First-principles data

Sc3As2Se (C2/m), Sn substituting for As, 1 in 10 by MACE-MPA-0 (machine-learned potential) -> substitution energy E_sub 2.13 eV